Relaxed structures from a DFT study of interstitial O near the interface of amorphous Al2O3 on β-Ga2O3(-201)

They can include metastable forms and reference structures, such as a clean host or a free molecule. Learned potentials proposed many of the starting structures, and made any amorphous part.

A periodic cell (Al48Ga60O163, charge +1, net moment 1 μB), relaxed in HSE06:
271
Lattice="10.5862 0 0 0.3246 10.5813 0 0 0 25.3893" pbc="T T T"
Al 0.454 9.932 0.041
Ga 5.957 8.683 0.132
Ga 3.661 6.665 0.237
Ga 7.818 0.146 0.433
Ga 9.866 2.25 0.362
Ga 1.675 4.239 0.476
O 3.366 4.862 0.818
O 5.434 6.947 0.78
O 7.606 9.069 1.017
O 0.98 2.657 1.074
O 0.39 5.516 1.082
O 4.761 9.961 1.105
O 9.583 0.465 1.17
O 3.879 1.912 1.246
O 6.195 4.02 1.165
O 8.382 6.133 1.173
O 6.645 1.442 1.254
O 2.599 7.703 1.296
O 10.481 8.496 1.315
O 1.839 10.43 1.323
O 8.797 3.388 1.404
Ga 6.444 5.893 2.021
Ga 4.334 3.768 2.086
Ga 2.068 1.603 2.241
Ga 8.683 8.031 2.194
Ga 3.206 9.283 2.173
Ga 1.031 7.2 2.262
Ga 5.056 0.803 2.431
Ga 7.26 2.908 2.487
Ga 9.367 4.954 2.489
Ga 10.837 10.116 2.636
O 2.747 3.225 3.144
O 4.927 5.32 3.116
O 7.107 7.372 3.143
O 3.308 0.392 3.303
O 5.5 2.529 3.337
O 9.887 6.724 3.265
O 7.66 4.642 3.363
O 2.07 6.036 3.428
O 4.284 8.192 3.416
O 1.478 8.84 3.415
O 9.244 9.462 3.442
O 0.612 1.087 3.479
O 6.453 10.26 3.501
O 8.321 1.771 3.593
O 10.517 3.931 3.561
Ga 3.779 6.503 3.958
Ga 5.981 8.543 4.014
Ga 1.651 4.366 4.069
Ga 7.786 0.111 4.157
Ga 10 2.273 4.151
Ga 9.761 6.885 5.14
Ga 3.2 0.523 5.164
Ga 5.384 2.652 5.199
Ga 7.565 4.772 5.215
Ga 1.387 8.958 5.257
O 4.902 0.962 5.71
O 7.08 3.086 5.746
O 9.271 5.209 5.721
O 0.858 7.282 5.737
O 3.074 9.434 5.746
O 4.233 3.844 5.946
O 1.501 4.49 5.931
O 3.675 6.608 5.862
O 5.87 8.713 5.894
O 7.692 0.264 5.995
O 2.071 1.718 5.968
O 9.877 2.396 5.996
O 6.419 5.965 5.952
O 8.619 8.06 5.954
O 10.801 10.171 5.986
Ga 4.858 5.39 6.939
Ga 4.107 8.357 6.939
Ga 0.509 1.143 6.981
Ga 8.111 2.036 7.012
Ga 2.685 3.26 6.97
Ga 10.295 4.15 6.986
Ga 1.908 6.239 6.954
Ga 7.059 7.498 6.955
Ga 9.239 9.596 6.982
Ga 6.262 10.491 6.973
O 2.532 7.79 7.944
O 9.322 0.789 7.998
O 6.548 1.457 7.997
O 0.924 2.911 7.99
O 8.732 3.585 8.003
O 3.112 5.034 7.983
O 0.352 5.671 7.991
O 5.284 7.136 7.972
O 7.466 9.241 7.986
O 4.719 9.904 7.968
O 1.547 0.073 8.214
O 3.729 2.201 8.206
O 5.898 4.331 8.209
O 8.091 6.436 8.214
O 10.279 8.536 8.219
Ga 3.244 0.517 8.748
Ga 5.409 2.658 8.78
Ga 7.581 4.774 8.793
Ga 9.786 6.86 8.779
Ga 1.393 8.969 8.763
Ga 9.216 0.918 9.848
Ga 0.804 3.051 9.847
Ga 2.998 5.159 9.849
Ga 5.188 7.259 9.836
Ga 7.367 9.372 9.845
O 0.321 1.367 10.405
O 2.503 3.48 10.398
O 4.687 5.596 10.429
O 6.874 7.699 10.418
O 9.054 9.822 10.413
O 3.134 0.643 10.612
O 8.063 2.114 10.637
O 5.309 2.78 10.646
O 10.234 4.248 10.622
O 9.687 7.002 10.647
O 4.023 8.443 10.613
O 1.283 9.095 10.625
O 6.209 10.575 10.614
O 7.487 4.902 10.662
O 1.849 6.343 10.66
Ga 1.382 0.287 11.612
Ga 6.494 1.542 11.627
Ga 3.543 2.426 11.648
Ga 8.681 3.674 11.637
Ga 2.475 7.88 11.649
Ga 10.106 8.738 11.644
Ga 4.652 9.992 11.601
Ga 5.713 4.541 11.703
Ga 0.277 5.773 11.663
Ga 7.906 6.643 11.693
O 1.997 1.823 12.629
O 8.537 8.194 12.645
O 10.736 10.288 12.605
O 4.734 1.182 12.694
O 6.945 3.311 12.726
O 4.138 3.97 12.656
O 6.339 6.084 12.691
O 2.905 9.627 12.673
O 7.529 0.468 12.837
O 9.732 2.608 12.819
O 9.136 5.442 12.752
O 0.703 7.547 12.771
O 5.67 8.932 12.834
O 1.307 4.698 12.852
O 3.473 6.86 12.946
Ga 9.247 0.918 13.259
Ga 0.838 3.02 13.38
Ga 2.977 5.166 13.442
Ga 5.172 7.28 13.446
Ga 7.361 9.363 13.371
Al 2.835 9.747 14.439
Al 4.669 1.241 14.481
Al 6.908 3.399 14.523
Al 9.156 5.529 14.567
Al 0.589 7.652 14.575
O 6.298 1.759 14.961
O 8.574 3.909 15.04
O 4.482 10.2 15.004
O 1.334 0.262 15.144
O 9.15 0.981 15.113
O 0.203 5.993 15.113
O 0.752 2.941 15.215
O 5.69 4.552 15.18
O 2.184 8.255 15.154
O 7.229 9.543 15.213
O 3.538 2.334 15.343
O 2.889 5.079 15.256
O 8.039 6.714 15.301
O 5.357 7.391 15.294
O 10.021 8.767 15.378
Al 7.475 0.704 15.89
Al 6.46 6.09 15.892
Al 1.878 1.747 16.002
Al 4.065 3.935 16.066
Al 10.579 10.363 16.11
Al 9.659 2.783 16.193
Al 5.59 9.047 16.164
Al 1.356 5.17 16.439
Al 8.489 8.313 16.413
O 7.905 2.295 16.921
Al 2.339 8.315 16.951
O 0.122 1.383 17.094
O 8.666 10.171 17.124
O 10.472 4.18 17.201
O 5.719 0.07 17.284
O 6.752 8.069 17.329
O 3.954 9.045 17.259
O 2.616 4.174 17.411
O 6.954 5.266 17.361
O 1.504 6.798 17.357
O 1.057 9.479 17.446
O 2.621 1.047 17.548
O 5.068 3.612 17.608
O 9.313 7.208 17.708
Al 4.057 0.104 17.964
Al 6.939 3.426 18.009
Al 1.094 0.45 18.267
Al 8.224 5.938 18.351
Al 7.2 0.398 18.459
Al 3.787 4.144 18.69
Al 0.314 7.424 18.699
Al 10.193 4.082 18.936
O 8.439 4.238 18.96
O 8.789 1.276 19.055
O 6.433 1.958 19.075
Al 6.593 8.217 19.106
O 10.661 5.748 19.571
O 4.303 0.431 19.707
O 4.129 5.565 19.673
O 7.479 6.788 19.722
O 2.056 7.91 19.652
O 4.895 8.329 19.716
O 7.512 9.629 19.667
O 1.095 0.197 19.948
O 0.463 2.889 19.926
O 10.25 8.621 19.922
O 3.467 2.966 19.977
Al 3.567 7.174 20.132
O 9.157 0.728 20.158
Al 5.144 2.1 20.301
Al 1.958 3.137 20.843
Al 4.388 9.692 20.823
Al 1.188 9.094 20.871
Al 8.964 9.501 20.917
O 5.782 3.722 20.997
Al 0.12 1.31 21.084
Al 0.292 5.825 21.32
Al 4.988 5.294 21.353
Al 7.95 6.45 21.404
O 1.653 4.695 21.697
O 9.216 5.217 21.849
O 4.06 6.865 21.81
O 2.881 9.433 21.779
O 8.601 7.994 21.945
O 10.595 10.245 21.935
O 5.39 1.476 21.977
O 1.645 1.863 21.994
O 0.851 7.341 22.009
O 6.37 6.233 22.077
O 5.535 9.31 22.088
O 9.531 2.201 22.284
O 8.127 10.53 22.303
Al 6.139 0.07 22.756
Al 5.595 3.136 22.782
O 4.259 4.402 22.778
Al 5.459 7.64 22.84
Al 8.886 3.724 22.933
Al 9.239 0.629 23.246
Al 2.632 4.777 23.206
O 7.187 3.686 23.504
Al 3.086 9.411 23.576
Al 1.75 1.731 23.743
Al 0.956 7.376 23.746
Al 8.601 8.263 23.711
O 6.892 7.951 23.997
O 3.052 0.528 24.122
O 2.038 3.426 24.174
O 2.179 6.156 24.222
O 9.846 7.026 24.249
O 4.251 8.163 24.19
O 1.509 8.953 24.269
O 0.238 1.015 24.363
O 5.265 2.408 24.416
O 9.745 4.145 24.425
O 9.401 9.711 24.396
O 6.194 10.491 24.503
O 8.255 1.652 24.671
Al 4.494 0.96 25.168
Al 6.809 2.867 25.167
Al 9.575 5.647 25.318

A periodic cell (Al48Ga60O163), relaxed in HSE06:
271
Lattice="10.5862 0 0 0.3246 10.5813 0 0 0 25.3893" pbc="T T T"
Al 0.472 9.954 0.026
Ga 5.973 8.699 0.125
Ga 3.68 6.668 0.22
Ga 9.882 2.271 0.347
Ga 7.839 0.158 0.422
Ga 1.692 4.249 0.433
O 3.377 4.866 0.822
O 5.452 6.952 0.776
O 7.612 9.092 1.033
O 0.992 2.683 1.075
O 0.403 5.526 1.07
O 4.769 9.966 1.109
O 9.602 0.48 1.172
O 3.887 1.919 1.243
O 6.21 4.025 1.162
O 8.395 6.14 1.168
O 6.657 1.444 1.265
O 2.616 7.699 1.294
O 10.492 8.503 1.317
O 1.852 10.437 1.319
O 8.818 3.392 1.418
Ga 6.454 5.894 2.014
Ga 4.34 3.77 2.082
Ga 2.076 1.612 2.228
Ga 1.04 7.197 2.247
Ga 8.693 8.036 2.183
Ga 3.217 9.286 2.163
Ga 5.069 0.802 2.418
Ga 7.27 2.907 2.48
Ga 9.377 4.955 2.48
Ga 10.845 10.117 2.624
O 4.936 5.321 3.117
O 7.117 7.372 3.143
O 2.761 3.221 3.157
O 3.315 0.394 3.298
O 5.505 2.532 3.335
O 9.893 6.722 3.262
O 7.666 4.643 3.362
O 2.073 6.038 3.43
O 4.289 8.194 3.418
O 1.485 8.84 3.41
O 9.256 9.461 3.447
O 0.622 1.088 3.477
O 6.455 10.262 3.51
O 8.323 1.772 3.601
O 10.521 3.936 3.569
Ga 3.784 6.503 3.952
Ga 5.987 8.542 4.01
Ga 10.007 2.272 4.145
Ga 1.657 4.365 4.064
Ga 7.792 0.109 4.152
Ga 9.755 6.88 5.133
Ga 3.193 0.518 5.154
Ga 5.378 2.645 5.192
Ga 7.56 4.766 5.21
Ga 1.381 8.953 5.249
O 4.893 0.957 5.71
O 7.073 3.081 5.747
O 9.265 5.206 5.724
O 0.85 7.277 5.737
O 3.067 9.43 5.745
O 4.228 3.835 5.949
O 1.496 4.485 5.93
O 3.67 6.602 5.86
O 5.866 8.704 5.894
O 7.686 0.252 5.993
O 2.062 1.708 5.969
O 9.871 2.387 5.993
O 6.413 5.956 5.955
O 8.611 8.049 5.955
O 10.794 10.159 5.989
Ga 4.851 5.382 6.941
Ga 4.097 8.348 6.936
Ga 0.5 1.132 6.982
Ga 8.103 2.024 7.008
Ga 2.675 3.25 6.968
Ga 10.286 4.141 6.984
Ga 1.896 6.23 6.952
Ga 7.051 7.488 6.959
Ga 9.23 9.585 6.985
Ga 6.253 10.478 6.967
O 2.52 7.78 7.944
O 9.309 0.775 7.999
O 6.539 1.444 7.988
O 0.91 2.901 7.989
O 8.722 3.574 8.001
O 3.099 5.024 7.981
O 0.342 5.662 7.996
O 5.273 7.125 7.974
O 7.453 9.226 7.991
O 4.709 9.893 7.964
O 1.537 0.06 8.213
O 3.716 2.187 8.201
O 5.89 4.319 8.21
O 8.082 6.421 8.217
O 10.265 8.518 8.22
Ga 3.234 0.502 8.751
Ga 5.398 2.642 8.771
Ga 7.572 4.76 8.799
Ga 9.773 6.846 8.793
Ga 1.377 8.958 8.764
Ga 0.775 3.037 9.848
Ga 2.97 5.143 9.847
Ga 5.168 7.246 9.842
Ga 9.186 0.898 9.853
Ga 7.342 9.347 9.856
O 0.297 1.347 10.393
O 2.476 3.462 10.391
O 4.661 5.579 10.418
O 6.856 7.67 10.425
O 9.031 9.797 10.41
O 3.113 0.625 10.61
O 8.023 2.095 10.618
O 5.284 2.752 10.629
O 10.198 4.229 10.621
O 3.999 8.43 10.607
O 1.249 9.077 10.624
O 6.176 10.55 10.611
O 7.468 4.885 10.668
O 1.821 6.32 10.672
O 9.66 6.981 10.661
Ga 1.341 0.27 11.612
Ga 6.462 1.515 11.629
Ga 3.52 2.389 11.635
Ga 8.65 3.64 11.641
Ga 2.448 7.866 11.648
Ga 4.63 9.969 11.62
Ga 5.692 4.518 11.679
Ga 0.236 5.753 11.682
Ga 7.881 6.621 11.732
Ga 10.072 8.722 11.662
O 1.97 1.801 12.62
O 4.123 3.938 12.623
O 10.694 10.275 12.613
O 4.704 1.165 12.704
O 6.899 3.28 12.703
O 6.305 6.053 12.697
O 8.505 8.178 12.66
O 2.862 9.606 12.651
O 7.492 0.434 12.825
O 9.69 2.552 12.794
O 1.27 4.657 12.836
O 9.125 5.412 12.791
O 0.671 7.532 12.786
O 5.658 8.895 12.838
O 3.456 6.843 12.93
Ga 9.192 0.88 13.315
Ga 0.791 2.981 13.372
Ga 2.953 5.133 13.366
Ga 7.336 9.347 13.416
Ga 5.149 7.253 13.478
Al 2.779 9.74 14.414
Al 4.621 1.226 14.511
Al 6.849 3.368 14.495
Al 9.181 5.447 14.635
Al 0.552 7.646 14.597
O 4.426 10.163 14.932
O 6.255 1.754 14.978
O 8.5 3.819 14.999
O 1.284 0.228 15.15
O 9.043 0.94 15.157
O 0.625 2.832 15.177
O 5.69 4.538 15.223
O 2.935 5.028 15.16
O 0.242 5.976 15.157
O 2.159 8.249 15.154
O 8.052 6.652 15.333
O 5.352 7.365 15.321
O 7.235 9.484 15.257
O 3.503 2.337 15.39
O 9.979 8.743 15.41
Al 6.471 6.074 15.946
Al 1.796 1.718 15.996
Al 7.23 0.644 16.125
Al 9.511 2.565 16.081
Al 4.151 3.928 16.104
Al 5.551 9.056 16.175
Al 10.467 10.335 16.191
Al 1.675 5.393 16.416
Al 8.463 8.275 16.449
O 7.913 2.187 17.049
Al 2.334 8.427 16.956
O 5.622 0.135 17.058
O 0.051 1.363 17.106
O 9.928 4.064 17.113
O 8.706 10.177 17.226
O 6.743 8.075 17.346
O 3.943 9.104 17.262
O 0.763 4.153 17.401
O 3.05 4.589 17.413
O 6.966 5.235 17.407
O 1.543 6.913 17.36
O 1.014 9.504 17.473
O 2.558 1.084 17.552
O 5.202 3.419 17.716
O 9.312 7.183 17.731
Al 4.068 0.198 17.911
Al 7.017 3.358 18.132
Al 1.029 0.475 18.305
Al 8.213 5.928 18.411
Al 0.333 7.43 18.71
Al 7.821 0.519 18.823
Al 4.015 4.192 18.771
Al 10.199 4.088 18.94
O 8.43 4.249 19.095
Al 6.633 8.276 19.124
O 6.683 1.88 19.231
O 10.657 5.756 19.562
O 4.361 0.477 19.662
O 4.31 5.621 19.729
O 7.479 6.816 19.746
O 2.119 7.89 19.68
O 4.932 8.377 19.725
O 7.572 9.624 19.71
O 9.183 0.672 19.877
O 0.453 2.859 19.874
O 10.322 8.592 19.937
O 1.188 0.18 19.964
O 3.502 2.994 19.97
Al 3.644 7.2 20.162
Al 5.239 2.068 20.283
Al 1.955 3.086 20.795
Al 4.423 9.748 20.803
Al 10.545 1.279 20.918
Al 1.253 9.111 20.856
Al 9.078 9.608 20.875
O 5.815 3.72 20.99
Al 0.327 5.831 21.308
Al 5.069 5.32 21.391
Al 8.003 6.505 21.413
O 1.679 4.676 21.652
O 2.93 9.445 21.779
O 1.596 1.849 21.949
O 9.251 5.247 21.862
O 4.112 6.884 21.85
O 8.664 8.041 21.935
O 10.615 10.25 21.929
O 5.398 1.474 21.983
O 0.904 7.322 22.02
O 6.436 6.256 22.118
O 5.553 9.337 22.089
O 9.505 2.214 22.248
O 8.157 10.556 22.325
Al 6.173 0.078 22.757
Al 5.607 3.132 22.772
O 4.3 4.418 22.787
Al 5.499 7.67 22.843
Al 8.894 3.738 22.907
Al 9.273 0.653 23.219
Al 2.653 4.775 23.161
O 7.196 3.695 23.497
Al 3.114 9.424 23.567
Al 1.743 1.736 23.672
Al 0.984 7.378 23.746
Al 8.639 8.306 23.68
O 6.931 7.993 23.999
O 3.057 0.547 24.109
O 2.053 3.427 24.142
O 2.206 6.143 24.219
O 4.283 8.187 24.206
O 9.871 7.052 24.255
O 1.537 8.959 24.27
O 0.248 1.039 24.359
O 5.275 2.423 24.417
O 9.746 4.151 24.423
O 9.426 9.739 24.407
O 6.204 10.512 24.509
O 8.267 1.678 24.686
Al 4.494 0.979 25.15
Al 6.824 2.881 25.152
Al 9.587 5.665 25.303

A periodic cell (Al48Ga60O163), relaxed in HSE06:
271
Lattice="10.5862 0 0 0.3246 10.5813 0 0 0 25.3893" pbc="T T T"
Al 0.464 9.961 0.034
Ga 5.966 8.706 0.115
Ga 3.674 6.674 0.224
Ga 7.833 0.166 0.424
Ga 9.875 2.273 0.359
Ga 1.688 4.251 0.454
O 3.375 4.87 0.823
O 5.446 6.959 0.769
O 7.605 9.096 1.024
O 0.987 2.684 1.084
O 0.403 5.534 1.073
O 4.763 9.969 1.106
O 9.594 0.485 1.18
O 3.887 1.926 1.241
O 6.21 4.031 1.157
O 8.393 6.15 1.17
O 6.648 1.448 1.262
O 2.611 7.706 1.295
O 10.488 8.509 1.32
O 1.846 10.443 1.325
O 8.819 3.4 1.425
Ga 6.45 5.902 2.01
Ga 4.338 3.773 2.086
Ga 2.072 1.613 2.236
Ga 8.687 8.042 2.182
Ga 3.216 9.29 2.165
Ga 1.038 7.203 2.254
Ga 5.068 0.804 2.415
Ga 7.268 2.912 2.478
Ga 9.375 4.96 2.485
Ga 10.841 10.12 2.633
O 4.935 5.326 3.113
O 7.112 7.377 3.138
O 2.758 3.225 3.156
O 3.314 0.397 3.298
O 5.504 2.535 3.336
O 9.893 6.725 3.265
O 7.664 4.645 3.365
O 2.075 6.038 3.431
O 4.287 8.194 3.418
O 1.481 8.841 3.415
O 9.249 9.464 3.446
O 0.619 1.091 3.483
O 6.452 10.264 3.509
O 8.321 1.775 3.601
O 10.521 3.939 3.573
Ga 3.784 6.504 3.958
Ga 5.985 8.544 4.012
Ga 10.003 2.276 4.149
Ga 1.658 4.367 4.072
Ga 7.788 0.113 4.156
Ga 9.762 6.873 5.139
Ga 3.199 0.513 5.158
Ga 5.384 2.64 5.197
Ga 7.566 4.759 5.215
Ga 1.385 8.947 5.256
O 4.9 0.951 5.712
O 9.271 5.198 5.728
O 0.858 7.269 5.738
O 3.073 9.423 5.744
O 7.08 3.073 5.753
O 1.505 4.479 5.936
O 3.677 6.595 5.864
O 5.869 8.695 5.895
O 7.688 0.248 5.997
O 2.072 1.702 5.976
O 9.875 2.383 5.998
O 4.235 3.829 5.954
O 6.418 5.946 5.96
O 8.614 8.04 5.957
O 10.795 10.155 5.987
Ga 4.104 8.338 6.938
Ga 0.502 1.127 6.982
Ga 8.107 2.019 7.021
Ga 2.686 3.244 6.978
Ga 10.291 4.134 6.992
Ga 4.859 5.371 6.951
Ga 1.905 6.221 6.959
Ga 7.057 7.476 6.962
Ga 9.233 9.579 6.986
Ga 6.258 10.473 6.973
O 2.526 7.775 7.942
O 9.312 0.769 8.005
O 6.544 1.437 7.999
O 0.92 2.894 7.994
O 8.73 3.567 8.012
O 3.112 5.017 7.993
O 0.349 5.653 7.997
O 5.279 7.112 7.98
O 7.457 9.215 7.989
O 4.713 9.885 7.961
O 1.539 0.05 8.204
O 3.731 2.183 8.212
O 5.899 4.306 8.223
O 8.085 6.406 8.225
O 10.271 8.507 8.211
Ga 3.235 0.495 8.74
Ga 5.411 2.633 8.801
Ga 7.579 4.746 8.822
Ga 9.778 6.836 8.789
Ga 1.38 8.949 8.761
Ga 9.194 0.888 9.865
Ga 0.789 3.023 9.853
Ga 2.999 5.128 9.866
Ga 5.184 7.213 9.851
Ga 7.354 9.335 9.852
O 0.308 1.334 10.394
O 2.493 3.447 10.396
O 6.87 7.657 10.425
O 9.047 9.777 10.398
O 4.688 5.553 10.452
O 3.112 0.604 10.593
O 8.044 2.089 10.641
O 10.222 4.207 10.646
O 4.016 8.403 10.613
O 1.257 9.06 10.617
O 6.2 10.544 10.609
O 5.312 2.748 10.666
O 7.478 4.86 10.692
O 1.838 6.31 10.667
O 9.675 6.961 10.654
Ga 1.352 0.252 11.605
Ga 3.535 2.386 11.635
Ga 2.458 7.848 11.649
Ga 4.64 9.96 11.594
Ga 6.494 1.5 11.662
Ga 8.668 3.622 11.684
Ga 0.265 5.74 11.679
Ga 7.896 6.597 11.71
Ga 10.086 8.711 11.654
Ga 5.717 4.487 11.759
O 1.994 1.78 12.617
O 2.861 9.579 12.638
O 10.709 10.262 12.615
O 4.686 1.119 12.657
O 4.121 3.927 12.664
O 6.328 6.046 12.716
O 8.531 8.14 12.659
O 7.559 0.392 12.798
O 9.738 2.545 12.835
O 6.961 3.249 12.794
O 9.13 5.391 12.771
O 0.673 7.522 12.778
O 5.677 8.89 12.825
O 1.307 4.667 12.86
O 3.459 6.828 12.952
Ga 9.235 0.873 13.368
Ga 0.844 2.979 13.364
Ga 7.364 9.323 13.383
Ga 2.975 5.13 13.465
Ga 5.156 7.253 13.453
Al 4.58 1.147 14.45
Al 2.748 9.7 14.4
Al 9.166 5.46 14.583
Al 0.525 7.649 14.587
Al 6.954 3.212 14.656
O 6.228 1.562 14.814
O 4.401 10.087 14.91
O 1.285 0.235 15.112
O 8.637 3.84 15.087
O 0.196 5.983 15.117
O 2.122 8.226 15.149
O 9.064 0.999 15.194
O 0.822 2.926 15.2
O 5.707 4.415 15.235
O 7.254 9.396 15.239
O 2.919 5.045 15.276
O 8.019 6.622 15.312
O 5.344 7.299 15.308
O 3.536 2.276 15.372
O 9.949 8.762 15.414
Al 6.437 5.973 15.873
Al 7.144 0.526 16.046
Al 1.879 1.666 16.003
Al 4.068 3.869 16.132
Al 9.847 2.831 16.194
Al 5.512 8.971 16.161
Al 10.437 10.39 16.192
Al 8.429 8.203 16.373
Al 1.407 5.197 16.466
O 7.264 2.344 16.652
Al 2.299 8.329 16.946
O 5.583 0.044 17.016
O 0.199 1.395 17.086
O 10.562 4.234 17.214
O 3.922 8.995 17.25
O 8.666 10.349 17.243
O 6.757 8.081 17.349
O 8.484 2.494 17.413
O 2.661 4.199 17.439
O 6.935 5.267 17.402
O 1.502 6.81 17.363
O 2.626 0.987 17.54
O 0.999 9.471 17.454
O 5.07 3.586 17.74
O 9.303 7.224 17.709
Al 4.082 0.081 17.92
Al 6.932 3.509 18.149
Al 1.093 0.428 18.284
Al 8.169 6.028 18.386
Al 0.33 7.46 18.707
Al 7.819 0.58 18.847
Al 3.778 4.171 18.762
Al 10.199 4.186 18.939
O 6.647 1.958 19.149
O 8.455 4.408 19.084
Al 6.622 8.336 19.115
O 10.731 5.805 19.582
O 2.099 7.959 19.637
O 4.378 0.473 19.651
O 4.146 5.615 19.687
O 7.451 6.882 19.743
O 4.913 8.405 19.705
O 7.547 9.684 19.718
O 9.15 0.711 19.926
O 0.432 2.932 19.879
O 10.298 8.623 19.934
O 1.162 0.213 19.958
O 3.459 2.975 20.02
Al 3.604 7.236 20.128
Al 5.209 2.101 20.254
Al 1.911 3.111 20.833
Al 4.417 9.764 20.809
Al 10.527 1.312 20.919
Al 1.228 9.144 20.859
Al 9.061 9.636 20.885
O 5.794 3.756 20.951
Al 5.02 5.34 21.347
Al 0.324 5.863 21.328
Al 7.983 6.525 21.401
O 1.655 4.694 21.694
O 4.102 6.915 21.805
O 2.92 9.47 21.774
O 9.242 5.277 21.86
O 8.65 8.058 21.933
O 10.609 10.269 21.935
O 5.411 1.505 21.954
O 1.556 1.86 21.963
O 0.911 7.361 22.02
O 6.407 6.262 22.086
O 5.551 9.355 22.085
O 9.492 2.236 22.256
O 8.15 10.57 22.338
Al 5.604 3.162 22.749
Al 6.164 0.104 22.75
O 4.288 4.44 22.766
Al 5.49 7.681 22.827
Al 8.89 3.765 22.908
Al 9.267 0.672 23.226
Al 2.648 4.782 23.183
O 7.188 3.714 23.484
Al 3.108 9.439 23.564
Al 1.73 1.746 23.685
Al 0.985 7.4 23.749
Al 8.631 8.32 23.678
O 6.921 7.996 23.989
O 3.05 0.562 24.105
O 2.055 3.433 24.159
O 2.208 6.164 24.221
O 4.276 8.195 24.19
O 9.872 7.068 24.252
O 1.535 8.979 24.276
O 0.236 1.052 24.37
O 5.268 2.438 24.396
O 9.739 4.173 24.422
O 9.42 9.751 24.411
O 6.191 10.525 24.501
O 8.258 1.693 24.691
Al 4.49 0.996 25.145
Al 6.815 2.894 25.14
Al 9.588 5.682 25.305
